AlInPAs [Cm, #8]
functional: PET-OMAD-S (machine-learned potential)
mixing energy relative to Al2PAs and In2PAs in the Cm structure: 1.579 meV/atom